Calculated properties

| crystal | method | result |
|---|---|---|
| V_S vacancy in freestanding 1L-MoS₂ (2H phase) at biaxial strain ε = +2% (tensile) | DFT-HSE06 | ground-state charge for electron chemical potential at midgap 0.00 e; most positive stable charge state 0.00 e; minimum stable charge state -1 e |
| adsorbed H atom (H_ad) on free-standing monolayer 1T-HfSe₂ | r2SCAN+rVV10 | ground-state charge for electron chemical potential at midgap 1 e |
| an adatom of Se on free-standing monolayer WSe2 (2H) under 2% biaxial compression | r2SCAN+rVV10 | ground-state charge for electron chemical potential at midgap 0.00 e |
| substitutional I on the Te site in freestanding 2H-MoTe₂ monolayer | rev-vdW-DF2 | ground-state charge for electron chemical potential at midgap 1 e |
| N-site Ti substitutional in a freestanding hexagonal BN sheet | r2SCAN+rVV10 | ground-state charge for electron chemical potential at midgap 0.00 e |
| Cr_i (intralayer) in free-standing monolayer 2H-WS₂ | r2SCAN+rVV10 | ground-state charge for electron chemical potential at midgap 0.00 e |
| substitutional Pt on the Mo site in freestanding 2H-MoSe₂ monolayer | rev-vdW-DF2 | ground-state charge for electron chemical potential at midgap 0.00 e |